bare Ni(110), recoil ejection of Ni from the surface, kick along the outward normal to the Ni atom, which has 7 Ni-Ni bonds to the surface and is outermost, 0.68 nm² cell at 0 K by r2SCAN molecular dynamics (remark: not checked against measurements) -> estimated residual outward kinetic energy of Ni after escape, for a recoil energy of 5.728 eV 0.21 eV, estimated residual outward kinetic energy of Ni after escape, for a recoil energy of 7.5 eV 2.09 eV